DFT results

| Compound | System | Method | Remark | Result |
|---|---|---|---|---|
| atomic H adsorbed on Al-terminated θ-CuAl2(001) precovered with 4.8 N(CH3)2 per nm² | 1.46 nm² cell | RPBE//rev-vdW-DF2 | the same calculation in rev-vdW-DF2 missed its lab check on clean surfaces; the surface itself rearranges; the search may have missed a lower arrangement of the layer | formation energy (against H2(g)) 0.17 eV; change in adsorption energy from the clean surface (positive if weaker) 0.20 eV |
| amorphous Ga-Zn oxide (Ga:Zn = 1:1) | Ga atom (bonded to 4 O; 2.56 Å from the defect) at interstitial H (charge +1; as a hydroxyl; nearest metals Ga at 2.4 Å, Ga at 2.6 Å, Zn at 2.6 Å, Zn at 2.6 Å and Zn at 2.6 Å) | r2SCAN | such values missed their lab check; a learned potential made the glass; includes a lasting rearrangement of the glass | quadrupole coupling C_Q of ⁷¹Ga 25.7 MHz; field-gradient asymmetry η 0.55 |
| adsorbate-free Ru(0001) | surface Ru atom (bonded to 9 Ru, and to N of the adsorbate; level with the adsorbate-free surface's top heavy atom; one of 2 alike) beside the adsorbed product of the step SiMe3* → SiMe2* + Me* (earlier: SiMe3(NMe2) dissociates at its bond to NMe2), coverage 0.99 per nm² | r2SCAN on r2SCAN+rVV10 geometries | the product may have lower forms | Bader charge of Ru (ground state) 0.15 e; Bader charge of Ru (with the core hole, counting its charge) -0.15 e |
| gaseous tris(acetylacetonato)aluminium (Al(acac)3) | Al atom (bonded to 6 O), isolated molecule | RPBE ΔSCF on r2SCAN+rVV10 geometries | its lab check passed, but lacked some of these elements | core-level Al 2p3/2 binding-energy shift (relative to Al bonded to 3 Cl in gaseous AlCl3) -3.31 eV |
| bare amorphous InGaZnO4 | Hf atom (bonded to 4 Cl, and to 2 O of the surface) of intact adsorbed HfCl4, coverage 0.86 per nm² | r2SCAN ΔSCF on r2SCAN+rVV10 geometries | not checked against measurements; one small patch, and a learned potential made the glass; less sure for a transition metal in a compound | core-level Hf 4f7/2 binding-energy shift (relative to Hf bonded to 4 Cl in gaseous HfCl4) -1.12 eV; initial-state part of the Hf 4f7/2 shift (relative to Hf bonded to 4 Cl in gaseous HfCl4) 0.08 eV; final-state (screening) part of the Hf 4f7/2 shift (relative to Hf bonded to 4 Cl in gaseous HfCl4) -1.20 eV |
| bare alpha-Al<sub>2</sub>O<sub>3</sub> (0001) | F atom (bonded to C; one of 4 alike) of intact adsorbed hexafluoroacetylacetone (enol), coverage 0.73 per nm² | r2SCAN+rVV10 | at best metastable, as a reacted form is lower; a bond of the surface opens | bond length F-C 1.32 Å; height above the adsorbate-free surface's top heavy atom 4.3 Å |
| HfO<sub>2</sub>/GaAs(110) | Hf atom (bonded to 7 O at 2.01 to 2.24 Å; 3.0 Å into the amorphous HfO2 from the interface) in a stack | r2SCAN ΔSCF on HSE06 geometries | atoms' shifts narrowly missed their lab check; one small model of the interface; the frozen core made Hf's shifts 21% too large in test molecules | core-level Hf 4f binding-energy shift (relative to the mean line inside the amorphous HfO2) -0.15 eV |
| phosphosilicate glass with one P to eight Si (modelled as Si32P4O74) | one triplet O2 molecule, at one cell's lowest site, centred 2.73 Å from the nearest atom of the undisturbed glass, closest contact O to O 2.78 Å | rev-vdW-DF2 on r2SCAN+rVV10 geometries | not checked against measurements; the glass is a bond-switching model; the search can miss sites where the gas takes an electron or reacts | solution energy (from the free gas, negative if bound) -0.17 eV |